Computed values

CuAuSe (I4_1/a) was studied in r²SCAN+rVV10, where its calculated minimum direct band gap equals 1.59 eV.
Within r²SCAN+rVV10, MgZrAs2Se6 (Pm) is found to have an average volume per atom of 24.2 Å3/atom.
Within DFT-r2SCAN, AlGe5 (R-3m) is found to have a magnetization M of 0.00 Bohr magnetons per atom.
Within r²SCAN+rVV10, BiMoS3 (P6_3mc) is found to have an average volume per atom of 21.1 Å3/atom.